Within TASK, LiBe₂NbO₄ (P6₃/mmc) is found to have a computed band gap of 2.56 eV.

Within HSE06, Ag₂SiO₃ (silver metasilicate) (P2₁/c) is found to have a computed band gap of 1.73 eV.